Calculated properties

MnAlO3(OH) in Pm
functional: r2SCAN+rVV10
largest atomic moment: 2.44 μB
magnetisation: 0.00 T
lead of parallel spins over the best other order: -13 meV per magnetic atom